Computed values

HISS run on interstitial hydrogen in amorphous indium gallium zinc oxide (In:Ga:Zn = 1:1:2), number of atoms: 162, sample index: 7, Fermi level: CBM, reference: ½H2 (remark: a learned potential made the glass; the activation energy is too high, to judge by measurements; corrected for the glass's own relaxation) finished: lowest formation energy plus long-range migration barrier (charge +1) = 0.68 eV
DFT-HSE06 run on oxygen vacancy in amorphous Ga–Zn–O (Ga:Zn = 1:1), number of atoms: 162, sample index: 2, Fermi level: CBM, reference: ½O2 (remark: a learned potential made the glass; not checked against measurements; corrected for the glass's own relaxation) finished: lowest formation energy plus long-range migration barrier (charge +2) = 4.51 eV
DFT-HSE06 run on missing oxygen atom in amorphous In-Ga-Zn oxide with In, Ga and Zn in the atomic ratio 10:1:1, number of atoms: 177, sample index: 3, Fermi level: CBM, reference: ½O2 (remark: a learned potential made the glass; not checked against measurements; corrected for the glass's own relaxation) finished: lowest formation energy plus long-range migration barrier (charge +2) = 2.18 eV
DFT-r2SCAN run on interstitial hydrogen in amorphous indium gallium zinc oxide (In:Ga:Zn = 3:1:2), number of atoms: 168, sample index: 3, Fermi level: CBM, reference: ½H2 (remark: a learned potential made the glass; the activation energy is too high, to judge by measurements; corrected for the glass's own relaxation) finished: lowest formation energy plus long-range migration barrier (charge +1) = 0.00 eV